Computed values

compound  case  functional  remark  ¹⁷O quadrupolar coupling constant C_Q [MHz]
a-InGaZnO (In:Ga:Zn = 4:1:1)  O atom (bonded to 3 In and 1 Zn at 2.01 to 2.34 Å), non-defective cell, melt-quench realization 3  HSE06 on r2SCAN geometries  such values missed their lab check; a learned potential made the glass  2.88